{"formula": "monoclinic CoCu(100) surface", "sg": "C2/m", "case": "t_film = 8.1 Å", "xc": "PBEsol", "work function [eV]": 4.98}
{"formula": "NiBr2", "sg": "R-3m", "xc": "r2SCAN+rVV10", "formation energy [eV per atom]": -0.90, "lab value": "formation enthalpy -212.1 kJ/mol (298.15 K)"}